First-principles data

TaRu2 in Pnma, (100) surface
functional: r2SCAN+rVV10
surface energy σ: 3.39 J/m^2

In₂Cu₂SeS₃ in C2, monoclinic
functional: HSE06
V/N: 22.3 Å³/atom

ordered FeGe₀.₅Si₀.₅ in P4/mmm, tetragonal
functional: r2SCAN+rVV10
ρ_calc: 8.14 g/cm^3
E_compound − E_competing phases: 203 meV per atom
atomisation energy per atom: 4.67 eV atom⁻¹
electronic DOS g(EF): 0.10 per eV per atom

TaAuSr₂O₆ in P2₁/m, monoclinic, start: r²SCAN, carriers: holes
functional: G₀W₀@r2SCAN
G0W0 hole effective mass along the lightest direction: 2.99 m_e
G0W0 hole effective mass along the heaviest direction: 11.3 m_e
assured G0W0 hole DOS effective mass: 5.26 m_e
p-type Fermi surface complexity factor Nv*K* from G0W0: 1.6
assured G₀W₀ valence-band complexity factor: 1.6